Computed values

Formula	Case	Method	Remark	Result
W (110), bare	reaction [C2H3O2]* + Mo(MeCp)(CO)2(NO) → [C2H3O2]Mo(MeCp)(CO)(NO)* + CO (Mo(MeCp)(CO)2(NO) = dicarbonyl(methylcyclopentadienyl)(nitrosyl)molybdenum) at a full inhibitor layer of acetic acid (bound by AcOH → C2H3O2* + ½ H2; 7.4 per nm²), less one molecule per cell,, 1.48 nm² periodic slab, gas held at 10 Pa	transition-state theory on r2SCAN+rVV10	not checked against measurements; an unconfirmed saddle; with estimated vibrations	log10 of the net rate per site in s⁻¹, ignoring competing reactions (150 °C) -26.4; log10 of the net rate per site in s⁻¹, ignoring competing reactions (250 °C) -22.3; log10 of the net rate per site in s⁻¹, ignoring competing reactions (350 °C) -19.5
a-Si3N4 with 4.3 NH2/nm² and 4.3 NH/nm²	reaction N-H* + ZrCp(NMe2)3 → N-Zr(NMe2)3* + CpH (ZrCp(NMe2)3 = (cyclopentadienyl)tris(dimethylamido)zirconium), 1.16 nm² periodic slab, gas held at 10 Pa	transition-state theory on optB88-vdW//r2SCAN+rVV10	r2SCAN+rVV10 missed its lab check on sticking probabilities; includes a surface proton's move; its edge-sharing tetrahedra may be unusually reactive; one patch of a glass that a learned potential made; the slab has a lower form; with estimated vibrations	log10 of the net rate per site in s⁻¹, ignoring competing reactions (150 °C) -6.1; log10 of the net rate per site in s⁻¹, ignoring competing reactions (250 °C) -5.7; log10 of the net rate per site in s⁻¹, ignoring competing reactions (350 °C) -5.4; log10 of the net rate per site in s⁻¹, ignoring competing reactions (450 °C) -5.2
clean TiN (100) facet	reaction Ru(PhEt)(Et-chd) → Ru(PhEt)* + Et-chd* (Ru(PhEt)(Et-chd) = (1-ethyl-1,4-cyclohexadiene)(ethylbenzene)ruthenium) at a full inhibitor layer of trimethoxy(propyl)silane (bound by Si(nPr)(OMe)3 → SiC5H13O2* + CH3O*; 1.7 per nm²), 1.78 nm² periodic slab, gas held at 10 Pa	transition-state theory on optB88-vdW//r2SCAN+rVV10	not checked against measurements; from a constrained structure, not a true saddle; its electronic state is in doubt; the final products' energy is unknown; with estimated vibrations	log10 of the net rate per site in s⁻¹, ignoring competing reactions (150 °C) -42.7; log10 of the net rate per site in s⁻¹, ignoring competing reactions (250 °C) -34.8; log10 of the net rate per site in s⁻¹, ignoring competing reactions (350 °C) -29.4
amorphous Al2O3 with 7.2×10¹⁴ OH/cm²	reaction O-H* + HfCl4 → O-HfCl3* + HCl at a full inhibitor layer of bis(dimethylamino)dimethylsilane (bound by SiMe2(NMe2)2 + H* → SiC4H12N* + C2H7N; 1.8 per nm²), 1.11 nm² periodic slab, gas held at 10 Pa	transition-state theory on ωB97M-V//r2SCAN+rVV10	not checked against measurements; a lower path may exist; from a constrained structure, not a true saddle; one patch of a glass that a learned potential made; the separated products may be too high; the slab has a lower form; the top may be a constrained point on the way into the layer; with estimated vibrations	log10 of the net rate per site in s⁻¹, ignoring competing reactions (150 °C) -2.8; log10 of the net rate per site in s⁻¹, ignoring competing reactions (250 °C) 0.4; log10 of the net rate per site in s⁻¹, ignoring competing reactions (350 °C) 1.5